Calculated properties

Task: estimate the GGA-PBEsol result for NaLi2YSb2 (P-3m1).
Answer: DOS within ~0.2 eV of E_F 0.075 states/eV per atom, modulus of rigidity (Hill average) 35.66 GPa, VRH-averaged elastic modulus E 83.56 GPa, second-order elastic constant C11 98.63 GPa, second-order elastic constant C12 19.46 GPa and second-order elastic constant C13 21.04 GPa

Q: What does HSE06+D3(BJ) give for VOCl2Br (C2/m)?
A: The electron band mass is 2.03 mₑ.

Task: estimate the GGA-PBEsol result for TaTi3Si4 (Pm).
Answer: bulk modulus B 170 GPa

Q: What does GFN1-xTB (tight binding) give for PbSi₃CGe₃ (Pmm2) ((100) biaxial strain, ε = +2.4%)?
A: The theoretical band gap is 0.00 eV.